Calculated properties

LAK on r²SCAN geometries predicts that an O atom (bonded to 2 In and 2 Zn; 2.72 Å from the defect) at an O vacancy holding one H (charge +1; as H on metal; the missing O was bonded to 1 In and 2 Zn; nearest metals Zn at 1.8 Å, In at 2.2 Å, Zn at 2.3 Å, In at 2.8 Å and Ga at 3.1 Å) in amorphous InGaZnO4 quenched at 270 K/ps (remark: such values missed their lab check; a learned potential made the glass; includes a lasting rearrangement of the glass; the sign means little, as η is near 1) has a quadrupole coupling C_Q of ¹⁷O of -2.21 MHz.